Computed values

PET-OMAD-S (machine-learned potential) predicts that Mg2Sn2Se3Te (Cm) has a bulk modulus of 50 GPa.
r2SCAN predicts that rhombohedral CaAuZn₂ (R3m) has a volumetric mass density of 7.171 g cm⁻³, a ⟨dNN⟩ of 2.693 angstrom, a lattice constant a of 4.424 angstrom, a c lattice constant of 15.07 angstrom and an avg. NN distance at the Au site (10 neighbors) of 2.868 angstrom.
r2SCAN gives CuO (P42/mmc) (+2.4% uniaxial strain along [001]) a lattice constant a of 2.863 angstrom, a c lattice constant of 5.249 angstrom, a volumetric mass density of 6.139 g cm⁻³, a ⟨dNN⟩ of 1.942 angstrom, a shortest bond length from O to its first coordination sphere of 1.942 angstrom and a d_max from O to its first coordination shell of 1.942 angstrom. In experiments on unstrained CuO (monoclinic, C2/c), the density is 6.4 g/cm³ (298 K).
AM05 gives InSbS (P21/m) a computed E_gap of 0.8 eV.
r2SCAN gives cubic HfTaAl₄ (F4̄3m) a volumetric mass density of 7.946 g cm⁻³, a ⟨dNN⟩ of 2.730 angstrom, a lattice constant a of 7.310 angstrom and an avg. NN distance at the Ta site (16 neighbors) of 3.065 angstrom.
r2SCAN predicts that SnHfO3 (R3m) (started as R3c) has a total-energy difference E − E_R3m of -0.01 meV per atom.
PBEsol+D3 predicts that InGaSTe (P-3m1) has a computed E_gap of 0.0 eV.
HSE06 gives Na2AcLuTe4 (P2/m) (remark: without LO-TO splitting) a highest-frequency Γ mode without LO–TO splitting of 154 1/cm.